DFT results

- α-cristobalite SiO2(101) with 4.9 single silanols per nm², band of the bend of CH bonded to two C and Ru (mixed with the Si-O stretch of OH bonded to Ru and Si; the 5th highest in wavenumber of 5 such; 7 modes per cell) at the reacting site before the step O-Ru(C5H5)* + HCOOH → O-Ru(O2CH)* + CpH (earlier: RuCp2 binds at O-H and loses Cp as CpH), 1.6 nm² cell: r2SCAN+rVV10 relative weight of the specified vibration in the band 66 %